| compound | symmetry | method | result |
|---|---|---|---|
| tetragonal ScLa4Sb5 | I4/mmm | r2SCAN+rVV10 | Sc–Sb nearest-neighbor distance 3.00 Å; La–Sb nearest-neighbor distance 3.12 Å |
| Mg2Ir5AlB2 | P4/mbm | r2SCAN meta-GGA | ε_2 at 3 eV excluding the intraband (Drude) term 12; ε_2 at 5 eV excluding the intraband (Drude) term 9.9 |
| YNiGaGe2 | Cmmm | r2SCAN meta-GGA | number of electrons in occupied 4p states per Ga atom 2.2; mean energy of the filled gallium 4p states measured from the Fermi level -3.23 eV; number of electrons in occupied 4s states per Ge atom 1.3; mean energy of the filled germanium 4s states measured from the Fermi level -8.91 eV; number of electrons in occupied 4p states per Ge atom 2.8; mean energy of the filled germanium 4p states measured from the Fermi level -3.34 eV |
| Y3NiPt2 | P21/m | r2SCAN meta-GGA | L* value 77; a* 1; CIE 1976 b* coordinate 3; C* 3 |
| cubic CdHg2La | Fm-3m | r2SCAN meta-GGA | DOS at E_F with SOC 0.45 per eV per atom |
| monoclinic PaDy2K2S6 | C2/m | r2SCAN+rVV10 | N_V (300 K) 8.6e+20 per cm³; energy separation to the next valence band of the same spin 2.30 eV; magnitude of the VBM offset between spin channels 2.31 eV |
| monoclinic NbMnTe4 | P2/m | r2SCAN+rVV10 | number of electrons in occupied 5p states per Te atom 4.3; mean energy of the filled tellurium 5p states measured from the Fermi level -2.86 eV |
| tetragonal ZrPbO4 | I41/a | r2SCAN meta-GGA | mean Bader effective charge Q_B of Pb 2.15 e; mean Bader effective charge Q_B of Zr 2.72 e; mean Bader effective charge Q_B of O -1.22 e |